{"compound": "GaAs", "system": "N–Se defect pair (N_As–Se_As), charge +1, Cs symmetry, local vibrational mode: the 2nd highest of 3", "method": "r²SCAN", "harmonic wavenumber [cm-1]": 446, "harmonic wavenumber (64-site cell, one k-point) [cm-1]": 451, "harmonic wavenumber (¹⁵N in place of ¹⁴N at the defect's N) [cm-1]": 432}
{"compound": "uncovered (0001) face of ruthenium", "system": "loss peak (mostly the Si-H stretch of SiH bonded to three Ru) in the infrared difference spectrum (after less before, reacting groups only, field normal to the surface, 20 cm-1 line width) of the step Cl* + SiH3* → SiH3Cl (earlier: SiH3Cl dissociates at its bond to Cl), 1.0 nm² cell", "method": "r2SCAN+rVV10", "remark": "such values missed their lab check in r2SCAN+rVV10; the product may have lower forms", "harmonic wavenumber [cm-1]": 2205}
{"compound": "bare amorphous InGaZnO4", "system": "band of the Al-O stretch of O bonded to Al and three Zn (mixed with the motion of the slab's own bonds; one mode per cell) at the reacting site before the step AlMe2* → AlMe* + Me* (earlier: AlMe3 monomer dissociates at its bond to Me), 1.2 nm² cell", "method": "rev-vdW-DF2", "remark": "such values missed their lab check in r2SCAN+rVV10; one small patch, and a learned potential made the glass", "harmonic wavenumber [cm-1]": 642}
{"compound": "alpha-cristobalite SiO2 (101) surface carrying 4.9 × 10¹⁴ single silanols/cm²", "system": "band of the antisymmetric Si-O stretch of O bonded to two Si (one mode per cell) at the reacting site after the step O-H* + SiMe3(NEt2) → O-SiMe2(NEt2)* + CH4, 1.6 nm² cell", "method": "r2SCAN+rVV10", "remark": "such values missed their lab check in r2SCAN+rVV10; the product may have lower forms", "harmonic wavenumber [cm-1]": 1111, "harmonic wavenumber with D in place of H [cm-1]": 1111}
{"compound": "Si(001)-2×1 without spectator adsorbates", "system": "band of the bend of SiH bonded to two Ge and Si (the lower in wavenumber of 2 such; one mode per cell) at the reacting site after the step SiH2* → SiH* + H* (bridging neighbouring atoms of two dimers in one row (Ge and Ge)), 2.4 nm² cell", "method": "rev-vdW-DF2", "remark": "the product may have lower forms", "harmonic wavenumber [cm-1]": 451}
{"compound": "diamond-cubic Ge", "space_group": "Fd-3m", "system": "Al on Ge's site next to P on Ge's site, at the measured lattice, charge 0, C3v symmetry, local vibrational mode: the 3rd highest of 3, 2-fold degenerate", "method": "HSE", "harmonic wavenumber (64-site cell, one k-point) [cm-1]": 346}
{"compound": "uncovered (110) face of molybdenum", "system": "band of the rock of CH3 bonded to In and Mo (mixed with the Mo-C stretch of CH3 bonded to In and Mo; the lower in wavenumber of 2 such; one mode per cell) at the reacting site after the step InMe3 → InMe2* + Me*, 1.1 nm² cell", "method": "r2SCAN+rVV10", "remark": "such values missed their lab check in r2SCAN+rVV10; the product may have lower forms", "harmonic wavenumber [cm-1]": 519, "harmonic wavenumber with D in place of H [cm-1]": 412}
{"compound": "a-HfO2 terminated by OH at an areal density of 6.7 nm⁻²", "system": "band of the rock of CH3 bonded to Si (mixed with the antisymmetric Si-C stretch of CH3 bonded to Si; bend of OH bonded to two Hf; the 2nd highest in wavenumber of 3 such; 2 modes per cell) at the reacting site after the step O-H* + SiMe3(NMe2) → O-SiMe3* + HNMe2, 1.2 nm² cell", "method": "r2SCAN+rVV10", "remark": "such values missed their lab check in r2SCAN+rVV10; one small patch, and a learned potential made the glass; the product may have lower forms", "harmonic wavenumber (intensity-weighted mean) [cm-1]": 742, "harmonic wavenumber with D in place of H [cm-1]": 601}